a dielectric-dependent hybrid + SOC run on junction between β-Al₁.₂₅In₀.₂₅Ga₀.₅O₃ and β-Ga₂O₃, (001) orientation, at the in-plane lattice constant of β-Ga₂O₃ finished: barrier height for electrons going from the first layer to the second layer = -0.651 eV, calculated band gap of the first layer = 5.92 eV, calculated band gap of the second layer = 5.04 eV
HSE06 + SOC run on junction between ZnO and Zn₀.₆₈₇₅Mg₀.₃₁₂₅O, (101̄0) orientation, at the in-plane lattice constant of ZnO finished: barrier height for electrons going from the first layer to the second layer = 0.350 eV, calculated band gap of the first layer = 2.47 eV, calculated band gap of the second layer = 3.12 eV
HSE06 + SOC run on junction between Ga0.75Al0.25N and AlN, (0001) orientation, at the in-plane lattice constant of Ga0.75Al0.25N finished: barrier height for electrons going from the first layer to the second layer = 1.09 eV, calculated band gap of the first layer = 3.77 eV, calculated band gap of the second layer = 5.22 eV
HSE06 + SOC run on InP/In0.9375Al0.0625As0.3125P0.6875 on InP(001) finished: barrier height for electrons going from the first layer to the second layer = -0.0641 eV, barrier height for holes going from the first layer to the second layer = -0.171 eV, calculated band gap of the first layer = 1.38 eV, calculated band gap of the second layer = 1.15 eV